Simulation summary

[r2SCAN+rVV10] bare Ru(0001), reaction HfI4 → HfI3* + I* at a full inhibitor layer of trimethoxy(propyl)silane (bound by Si(nPr)(OMe)3 → SiC6H15O3* + ½ H2; 1.9 per nm²), 1.57 nm² cell (remark: not checked against measurements; other bonds change too; the inhibitors move aside, over an unknown barrier): energy of the adsorbed products relative to the separated reactants = -3.14 eV
[RPBE//rev-vdW-DF2] decomposition of surface-bound MoOBr3 to surface-bound MoBr3 and oxygen adatom on Mo(321) (remark: this method puts whole depositions too far uphill): energy change of the surface reaction, each species adsorbed on its own = 0.45 eV